Computed values

1. Ba2Au3Zn6 in P-62m, hexagonal: DFT-r2SCAN electric field gradient (EFG) V_zz at barium nuclei 2.01 ×10²¹ V/m², Ba quadrupolar asymmetry parameter η_Q 0.00, Ba NQCC (absolute value) 11.5 MHz, highest Ba NQR frequency 5.74 MHz
2. YAgGa in P-6m2, hexagonal: DFT-r2SCAN electric field gradient (EFG) V_zz at silver nuclei 15.8 ×10²¹ V/m², Ag quadrupolar asymmetry parameter η_Q 0.00, electric field gradient (EFG) V_zz at gallium nuclei 7.96 ×10²¹ V/m², Ga quadrupolar asymmetry parameter η_Q 0.00, Ga NQCC (absolute value) 32.9 MHz, highest Ga NQR frequency 16.5 MHz
3. Cu3P2Se8 in P-3m1, trigonal: r2SCAN+rVV10 electric field gradient (EFG) V_zz at copper nuclei -5.37 ×10²¹ V/m², Cu quadrupolar asymmetry parameter η_Q 0.34, Cu NQCC (absolute value) 28.6 MHz, highest Cu NQR frequency 14.6 MHz, electric field gradient (EFG) V_zz at phosphorus nuclei -1.68 ×10²¹ V/m², P quadrupolar asymmetry parameter η_Q 0.04
4. Sc4Bi2AsSe in P2/m: DFT-r2SCAN electric field gradient (EFG) V_zz at arsenic nuclei -1.07 ×10²¹ V/m², As quadrupolar asymmetry parameter η_Q 0.42, As NQCC (absolute value) 8.03 MHz, highest As NQR frequency 4.13 MHz, electric field gradient (EFG) V_zz at selenium nuclei -2.67 ×10²¹ V/m², Se quadrupolar asymmetry parameter η_Q 0.40
5. RaSrPdO2F2 in I4mm, tetragonal: DFT-r2SCAN electric field gradient (EFG) V_zz at oxygen nuclei 16.4 ×10²¹ V/m², O quadrupolar asymmetry parameter η_Q 0.19, O NQCC (absolute value) 10.2 MHz, highest O NQR frequency 3.03 MHz, electric field gradient (EFG) V_zz at fluorine nuclei -1.31 ×10²¹ V/m², F quadrupolar asymmetry parameter η_Q 0.61
6. Ca5Si2P in I4/mcm, tetragonal: DFT-r2SCAN electric field gradient (EFG) V_zz at silicon nuclei 3.61 ×10²¹ V/m², Si quadrupolar asymmetry parameter η_Q 0.40, electric field gradient (EFG) V_zz at phosphorus nuclei 0.75 ×10²¹ V/m², P quadrupolar asymmetry parameter η_Q 0.00
7. Mg3ZnGa2 in Ibam: DFT-r2SCAN electric field gradient (EFG) V_zz at zinc nuclei 1.46 ×10²¹ V/m², Zn quadrupolar asymmetry parameter η_Q 0.43, Zn NQCC (absolute value) 4.32 MHz, highest Zn NQR frequency 1.25 MHz, electric field gradient (EFG) V_zz at gallium nuclei -4.72 ×10²¹ V/m², Ga quadrupolar asymmetry parameter η_Q 0.15
8. Rb2GeCl2F4 in C2/m, monoclinic: DFT-r2SCAN electric field gradient (EFG) V_zz at rubidium nuclei -3.71 ×10²¹ V/m², Rb quadrupolar asymmetry parameter η_Q 0.43, Rb NQCC (absolute value) 12.0 MHz, highest Rb NQR frequency 6.17 MHz, electric field gradient (EFG) V_zz at germanium nuclei 6.97 ×10²¹ V/m², Ge quadrupolar asymmetry parameter η_Q 0.17